DFT results

Tl3VCl7 (Cm) | r²SCAN+U+rVV10 | density of states effective mass for electrons 2.7 mₑ | effective density of states in the conduction band at 300 K 1.1e+20 per cm³ | spacing of the two lowest conduction bands in the spin channel of the CBM 0.11 eV | ΔE from CBM to opposite-spin CBM 1.17 eV | effective hole mass 1.3 mₑ | effective hole mass for density of states calculations 2.7 mₑ
C18H16BrNO4 (P21, no. 4) | r²SCAN+rVV10 | density of states effective mass for electrons 13 mₑ | effective density of states in the conduction band at 300 K 1.2e+21 per cm³ | energy distance from the lowest conduction band to the next 0.00 eV | effective hole mass 26 mₑ | effective hole mass for density of states calculations 19 mₑ | VB effective density of states at 300 K 2.1e+21 per cm³
PtY2SrO5 (P4/mbm, no. 127) | r2SCAN meta-GGA | density of states effective mass for electrons 6.6 mₑ | effective density of states in the conduction band at 300 K 4.3e+20 per cm³ | energy distance from the lowest conduction band to the next 0.00 eV | effective hole mass 2.3 mₑ | effective hole mass for density of states calculations 3.6 mₑ | VB effective density of states at 300 K 1.7e+20 per cm³
ScInWO6 (P-31c) | r2SCAN meta-GGA | density of states effective mass for electrons 1.9 mₑ | effective density of states in the conduction band at 300 K 6.4e+19 per cm³ | energy distance from the lowest conduction band to the next 0.42 eV | effective hole mass 3.8 mₑ | effective hole mass for density of states calculations 15 mₑ | VB effective density of states at 300 K 1.5e+21 per cm³